Computed values

Task: estimate the r2SCAN + T-matrix and Boltzmann transport result for Ag_{C} in 4H-silicon carbide (4H structure, h site of the C sublattice, defect charge +3, 1 × 10^20 defects per cm³, scattering by free carriers omitted, mean over directions) (remark: this method missed its lab check on dopants that give free carriers; the defect's scattering is probably a little low).
Answer: lattice thermal conductivity reduction at 300 K 65 % and increase in thermal resistivity at 300 K 4.4 m K/kW